Computed values

orthorhombic MoOsSi (space group #62) was studied in r2SCAN, where its density equals 12.21 g/cm^3, its decomposition energy ΔE_d (compound minus competing phases) equals 32 meV/atom, its cohesion energy equals 6.42 eV atom⁻¹ and its total DOS at the Fermi energy equals 0.54 per eV per atom.
cubic Ba2ZrTiO6 (space group #225) was studied in r2SCAN+U, where its density equals 6.15 g/cm^3 and its decomposition energy ΔE_d (compound minus competing phases) equals -3 meV/atom.
rhombohedral Hf3In (space group #160) was studied in r2SCAN, where its density equals 12.05 g/cm^3, its decomposition energy ΔE_d (compound minus competing phases) equals 105 meV/atom, its cohesion energy equals 5.45 eV atom⁻¹ and its total DOS at the Fermi energy equals 0.74 per eV per atom.
Within optB86b-vdW, cubic NbSeI (space group #216) is found to have a density of 6.31 g/cm^3 and a decomposition energy ΔE_d (compound minus competing phases) of 8 meV/atom.
RaBaBr4 (space group P4/mmm) was studied in r2SCAN+rVV10, where its density equals 4.86 g/cm^3, its decomposition energy ΔE_d (compound minus competing phases) equals 24 meV/atom and its cohesion energy equals 4.15 eV atom⁻¹.
Within r2SCAN, rhombohedral BeCoO3 (space group #160) is found to have a density of 4.38 g/cm^3, a decomposition energy ΔE_d (compound minus competing phases) of 135 meV/atom, a cohesion energy of 5.14 eV atom⁻¹ and a total DOS at the Fermi energy of 0.34 per eV per atom.
LiMn5Sn2 (space group P4/mmm) was studied in r2SCAN, where its density equals 6.36 g/cm^3, its decomposition energy ΔE_d (compound minus competing phases) equals 22 meV/atom, its cohesion energy equals 3.13 eV atom⁻¹ and its total DOS at the Fermi energy equals 0.50 per eV per atom.
Within r2SCAN, trigonal Co2Si3 (space group #164) is found to have a density of 5.81 g/cm^3, a decomposition energy ΔE_d (compound minus competing phases) of 60 meV/atom, a cohesion energy of 5.06 eV atom⁻¹ and a total DOS at the Fermi energy of 0.32 per eV per atom.
Na3Ni10O20 (space group P-1) was studied in r2SCAN+rVV10, where its density equals 4.32 g/cm^3, its decomposition energy ΔE_d (compound minus competing phases) equals 12 meV/atom and its cohesion energy equals 4.49 eV atom⁻¹.
cubic perovskite barium lithium hydride was studied in r2SCAN, where its density equals 3.83 g/cm^3, its decomposition energy ΔE_d (compound minus competing phases) equals -58 meV/atom and its cohesion energy equals 2.75 eV atom⁻¹. When LiBaH3 (Pm-3m) is measured, the density is 3.756 g/cm³ (perovskite, X-ray powder diffraction).
orthorhombic LiTaO2F2 (space group #65) was studied in r2SCAN, where its density equals 6.35 g/cm^3, its decomposition energy ΔE_d (compound minus competing phases) equals 68 meV/atom and its cohesion energy equals 6.00 eV atom⁻¹.
Within r2SCAN+rVV10, Y2FeBr2 (space group R-3m) (no spin) is found to have a density of 5.12 g/cm^3, a cohesion energy of 4.12 eV atom⁻¹ and a total DOS at the Fermi energy of 1.24 per eV per atom.
orthorhombic NaTaSe3 (space group #36) was studied in r2SCAN, where its density equals 5.32 g/cm^3, its decomposition energy ΔE_d (compound minus competing phases) equals 30 meV/atom, its cohesion energy equals 4.25 eV atom⁻¹ and its total DOS at the Fermi energy equals 0.082 per eV per atom.
orthorhombic HfPd (space group #63) was studied in PBE, where its density equals 12.55 g/cm^3, its decomposition energy ΔE_d (compound minus competing phases) equals 0 meV/atom, its cohesion energy equals 5.73 eV atom⁻¹ and its total DOS at the Fermi energy equals 0.70 per eV per atom.
hexagonal SrHgPb (space group #186) was studied in r2SCAN, where its density equals 8.98 g/cm^3, its decomposition energy ΔE_d (compound minus competing phases) equals -39 meV/atom, its cohesion energy equals 2.28 eV atom⁻¹ and its total DOS at the Fermi energy equals 0.12 per eV per atom.
monoclinic lanthanum vanadium trioxide (space group #15) was studied in r2SCAN+U+rVV10, where its density equals 6.59 g/cm^3.
Within r2SCAN+rVV10, tetragonal Rb2HgPdCl6 (space group #139) is found to have a density of 4.12 g/cm^3, a decomposition energy ΔE_d (compound minus competing phases) of 20 meV/atom and a cohesion energy of 2.89 eV atom⁻¹.
Within r2SCAN+rVV10, tetragonal Tl2PbOF2 (space group #129) is found to have a density of 8.83 g/cm^3, a decomposition energy ΔE_d (compound minus competing phases) of 16 meV/atom and a cohesion energy of 3.74 eV atom⁻¹.
Within r2SCAN, Pt2CoGa (space group P4/mmm) is found to have a density of 15.34 g/cm^3, a cohesion energy of 5.14 eV atom⁻¹ and a total DOS at the Fermi energy of 0.45 per eV per atom.
TlCu2O2 (space group Imma) was studied in r2SCAN, where its density equals 8.04 g/cm^3, its decomposition energy ΔE_d (compound minus competing phases) equals -18 meV/atom and its cohesion energy equals 3.78 eV atom⁻¹.
Within r2SCAN, tetragonal Ag3Sb (space group #139) is found to have a density of 9.49 g/cm^3, a cohesion energy of 2.73 eV atom⁻¹ and a total DOS at the Fermi energy of 0.329 per eV per atom. In experiments on Ag3Sb (dyscrasite, Pmm2), the density is 9.74 g/cm³.
CsCu3S4 (space group P6/mmm) was studied in r2SCAN+rVV10, where its density equals 3.90 g/cm^3, its decomposition energy ΔE_d (compound minus competing phases) equals 126 meV/atom, its cohesion energy equals 3.61 eV atom⁻¹ and its total DOS at the Fermi energy equals 0.68 per eV per atom.
Within r2SCAN, rhombohedral Li3Mg4Hf9Cd2 (space group #146) is found to have a density of 8.53 g/cm^3, a decomposition energy ΔE_d (compound minus competing phases) of 258 meV/atom, a cohesion energy of 3.77 eV atom⁻¹ and a total DOS at the Fermi energy of 0.55 per eV per atom.
RbFeIBr2 (space group Cm) was studied in r2SCAN, where its density equals 3.40 g/cm^3, its decomposition energy ΔE_d (compound minus competing phases) equals 77 meV/atom and its cohesion energy equals 2.94 eV atom⁻¹.
Within r2SCAN, orthorhombic NH4Sn2I5 (space group #23) is found to have a density of 3.31 g/cm^3, a decomposition energy ΔE_d (compound minus competing phases) of 83 meV/atom and a cohesion energy of 2.67 eV atom⁻¹.
orthorhombic YCoB4 (space group #74) was studied in r2SCAN, where its density equals 5.56 g/cm^3, its decomposition energy ΔE_d (compound minus competing phases) equals 89 meV/atom, its cohesion energy equals 6.11 eV atom⁻¹ and its total DOS at the Fermi energy equals 0.27 per eV per atom.
trigonal NaNiFeO3 (space group #156) was studied in r2SCAN, where its density equals 5.08 g/cm^3 and its cohesion energy equals 4.65 eV atom⁻¹.
Within r2SCAN, orthorhombic BT2 (space group #59) is found to have a density of 4.32 g/cm^3 and a cohesion energy of 6.56 eV atom⁻¹. In the lab, BaTi2O5 (monoclinic, C2) shows a density of 5.2 g/cm³ (single crystal).
orthorhombic AgTiVS4 (space group #74) was studied in r2SCAN, where its density equals 4.10 g/cm^3, its decomposition energy ΔE_d (compound minus competing phases) equals 10 meV/atom and its cohesion energy equals 4.54 eV atom⁻¹.
monoclinic Pd2S3Cl (space group #12) was studied in r2SCAN+rVV10, where its density equals 4.84 g/cm^3, its decomposition energy ΔE_d (compound minus competing phases) equals 29 meV/atom and its cohesion energy equals 3.66 eV atom⁻¹.
rhombohedral VReCl6 (space group #146) was studied in r2SCAN+rVV10, where its density equals 4.19 g/cm^3, its decomposition energy ΔE_d (compound minus competing phases) equals 25 meV/atom and its cohesion energy equals 3.88 eV atom⁻¹.
tetragonal GdCuAs2 (space group #129) was studied in r2SCAN, where its density equals 8.09 g/cm^3, its decomposition energy ΔE_d (compound minus competing phases) equals -39 meV/atom, its cohesion energy equals 4.33 eV atom⁻¹ and its total DOS at the Fermi energy equals 0.22 per eV per atom.